{"formula": "NbWVO9", "sg": "P3m1", "xc": "r2SCAN-L", "DOS within ~0.4 eV of EF [states/eV per atom]": 0.459, "spin polarisation in the vicinity of the Fermi level [%]": -49.87, "largest local spin magnetic moment μ_spin [μ_B]": 0.253}
{"formula": "Al6 B1 Ga1 N8", "sg": "P-4m2, #115", "case": "+1% (001) biaxial strain", "xc": "DFT-r2SCAN", "mean atomic volume [Å3/atom]": 10.0}
{"formula": "Cu1 In1 Sb1", "sg": "P4/nmm, #129", "case": "lattice fixed to that of AuInSb", "xc": "DFT-PBEsol", "DOS within ~0.2 eV of EF [states/eV per atom]": 0.488, "ħω_p (directional average) [eV]": 7.038, "(ρλ)_avg over directions [10⁻¹⁶ Ω m²]": 11.09, "basal-plane ρλ [10⁻¹⁶ Ω m²]": 10.42, "bulk resistivity × MFP, c direction [10⁻¹⁶ Ω m²]": 12.70}
{"formula": "Be2 Mg1 P2", "sg": "P-3m1, #164", "xc": "DFT-PBEsol", "remark": "without LO-TO splitting", "maximum zone-center phonon frequency (no LO-TO splitting) [cm⁻¹]": 527}
{"formula": "Cd1 Cs1 Na1 O2", "sg": "C2/m, #12", "xc": "DFT-r2SCAN", "one-third of the trace of the high-frequency dielectric tensor": 3.721, "isotropically averaged refractive index n(λ → ∞)": 1.929}
{"formula": "Al1 Ge1 Sb1 Se1", "sg": "P3m1, #156", "xc": "HSE06+D3(BJ)", "electron effective mass m* [m_0]": 0.34}
{"formula": "YSc3S4", "sg": "Pm-3m", "xc": "DFT-r2SCAN", "DOS within ~0.4 eV of EF [states/eV per atom]": 0.492}
{"formula": "Sn2S3", "sg": "C2/m", "xc": "r2SCAN+rVV10", "DOS within ~0.4 eV of EF [states/eV per atom]": 0.334, "highest Γ-point phonon frequency of the simulation cell [cm⁻¹]": 296.2}